Crystal; Space group; Case; Functional; Remark; Result
zincblende GaP; -; complex of P-site N and the P vacancy, charge 0, spin 1/2, about C1 symmetry, nucleus: P with 4 Ga at 2.34 to 2.44 Å, 2.44 Å from the atom with the most spin; PBEsol on HSE06 geometries; this charge is never the stable one; Voronoi atomic spin population ρ 0.065 electrons
V_Al near the SiO2/Al0.25Ga0.75N interface on the polar faces of Al0.25Ga0.75N; -; 3.9 Å into the Al0.25Ga0.75N from interface 2, the N face, (000-1), of Al0.25Ga0.75N against SiO2, at a site bonded to 4 N; HSE06 hybrid DFT; "one site in one model; this method missed its lab check"; one third of the trace of the 14N hyperfine tensor A, atom with the most spin, charge state 0 12.0 MHz
monoclinic ZrO2; P21/c; complex of Zr-site Al and Zr-site Ta, charge +1, spin 1/2, about C1 symmetry; HSE06 hybrid DFT; a lower, rearranged state exists; "summed spin population Σρ(Al) -0.01 electrons; summed spin population Σρ(O) 1.03 electrons; summed spin population Σρ(Ta) 0.00 electrons; summed spin population Σρ(Zr) -0.03 electrons"
amorphous indium-zinc oxide (1:5 In:Zn); -; "O atom (bonded to 2 In and 2 Zn; 3.54 Å from the defect) at interstitial H (charge -1; as H on metal; nearest metals Zn at 1.6 Å, Zn at 1.8 Å, Zn at 2.2 Å, Zn at 3.3 Å and Zn at 3.3 Å)"; HSE06 on r2SCAN geometries; "such values missed their lab check; a learned potential made the glass; usually not the lowest form at this charge; includes a lasting rearrangement of the glass"; ¹⁷O quadrupole coupling C_Q (eQV_zz/h) -2.62 MHz
CoSi2; Fm-3m; Si-site Nb, rich limits set by the pure elements or spontaneous vacancies, ignoring other compounds; r2SCAN meta-GGA; not checked against measurements; "solution energy of Nb under Co-rich conditions, relative to bulk Nb -0.04 eV; solution energy of Nb under Si-rich conditions, relative to bulk Nb 0.58 eV"
β-Si3N4; -; N-site H, 2c (on the threefold axis) N site, charge -2, H relaxed off the site, like an interstitial beside a vacancy; r2SCAN + T-matrix; "not checked against measurements; the defect's scattering is probably a little low; a charged defect's resonance can depend on the cell's size; this method makes the pure crystal's conductivity far too high"; lowest phonon scattering resonance frequency (sharp or broad) from phase-shift analysis 7.2 THz
TiN(111) with a complete NH monolayer at the would-be N positions; -; "Ti atom (in C9H21O3Ti; bonded to 3 O, and to N of the surface) of the adsorbed product of the step N-H* + Ti(OiPr)4 → N-Ti(OiPr)3* + iPrOH, coverage 1.08 per nm²"; r2SCAN ΔSCF on r2SCAN+rVV10 geometries; "its lab check passed, but had no case like this; an idealized termination; its calibration, in a metal, may not carry over; the product may have lower forms; less sure for a transition metal in a compound"; Ti 2p3/2 core-level binding energy relative to EF (calibrated against one experimental peak) 456.12 eV
surface step Ru(cyclo[CH2CHCHCHCHCH])* → Ru* + cyclo[CH2CHCHCHCHCH]* on O-precovered Ru(10-15) (11.8 O nm⁻²); -; 1.35 nm² cell; RPBE//rev-vdW-DF2; "the layer rearranges into a higher form than its reference, and a lower one may exist; an adsorbed state may be short-lived; the barrier may be too high, as the path starts above the reactants' lowest state; the search may have missed a lower arrangement of the layer; a lower path may have been missed; only an estimate, as no saddle converged"; activation energy of the reverse reaction from the separately adsorbed products 1.55 eV
one cadmium atom on an unsupported hexagonal BN monolayer with a 21.8° tilt boundary of five- and seven-membered rings, with N-N bonds; -; at the transition state for passing through; r2SCAN+rVV10; -; E_def of the sheet 8.51 eV
non-crystalline In–Ga–Zn oxide with [In]:[Ga]:[Zn] = 2:3:1; -; "In atom (bonded to 5 O; 3.53 Å from the defect) at an O vacancy holding two H (charge +2; as one H on metal and a hydroxyl; the missing O was bonded to 2 In and 1 Ga; nearest metals Ga at 1.8 Å, In at 2.1 Å, In at 2.5 Å, Ga at 2.9 Å and Zn at 3.1 Å)"; r2SCAN meta-GGA; "such values missed their lab check, which had only other elements; a learned potential made the glass"; "C_Q (e²qQ/h) of ¹¹⁵In 309 MHz; ηQ 0.66"
4H-SiC; P63mc; complex of Si-site Sc and Si on the C site, 4H polytype, charge +3, Cs symmetry, local vibrational mode: the 3rd highest of 3, mostly of atoms other than the defect's Si, in a phonon gap; PBEsol at r2SCAN's lattice; its lab check passed, but had no case like this; harm. freq. 634 1/cm
the reaction Ru(CO)5* → Ru(CO)4* + CO* on Al-terminated RuAl(100) precovered with 5.0 C2H5 per nm²; -; 1.61 nm² cell; harmonic transition-state theory on RPBE//rev-vdW-DF2; "may be too fast, as any rise to the separated fragments isn't counted; the reactant is unbound in this method, so this means little"; "log10 of the forward rate coefficient in s⁻¹ at 200 °C -0.9; log10 of the forward rate coefficient in s⁻¹ at 300 °C 1.5; log10 of the forward rate coefficient in s⁻¹ at 400 °C 3.3"
monoclinic HfO2; P21/c; complex of O-site S and the O vacancy, on the O site with 3 Hf neighbours at a mean 2.08 Å and the O site with 3 Hf neighbours at a mean 2.08 Å, net spin 1 μB at charge +3 and 0 μB at charge +2, in a metastable form at charge +3; DD-r2SCAN; "it has rearranged away from the named sites; one charge is never the lowest (negative U)"; "(3+/2+) CTL above the VBM 1.14 eV; (3+/2+) CTL below the CBM 5.44 eV"
monoclinic Ga2O3; -; complex of Ga-site Ge and Ga-site Mg, charge +1, spin 1/2, on the Ga site with 4 O at a mean 1.84 Å and the Ga site with 6 O at a mean 2.00 Å, about C1 symmetry, nucleus: O with 3 Ga at 1.91 to 2.04 Å, 2.34 Å from the atom with the most spin; HSE06 hybrid DFT; -; "¹⁷O HFC principal value Aii (lowest in magnitude) -8.65 MHz; oxygen-17 hyperfine interaction tensor eigenvalue with the middle absolute value -8.82 MHz; largest-magnitude principal value of the ¹⁷O hyperfine tensor -196 MHz; core-polarization contribution to the ¹⁷O isotropic hyperfine coupling constant 53.8 MHz"
aqueous conversion of [WO2(C2H3O2)(OH)(H2O)2] (distorted octahedral, singlet, ligand bound by 1 carboxyl O) to [WO2(C2H4O2)(OH)2(H2O)] (octahedral, singlet, ligand bound by 1 carboxyl O, protonated at carboxyl O); -; "balanced by liquid water; ligand, in any protonation state: acetate"; LC-ωPBE-D3(BJ)/SMD//B3LYP-D4 with no outer waters; not checked against measurements; standard Gibbs energy change (ΔG°, 25 °C) -4.7 kJ mol⁻¹
F_i at the NiSi2(111)/3C-SiC(111) CSL interface (both surfaces Si-terminated); -; one solute atom per 1.13 nm², matched at 9:13 surface cells, rotated by 13.9°, SiC strained by 2.9% and 2.9%; RPBE; "the same calculation in r2SCAN missed its lab check; an idealized interface, with no sites tried inside the SiC; the conductor would break within itself first; includes a transfer of charge that parted faces wouldn't have"; Δ(2γ_int) per solute atom in the Rice-Wang model, solute on the SiC fracture surface (negative = embrittling) -2.86 eV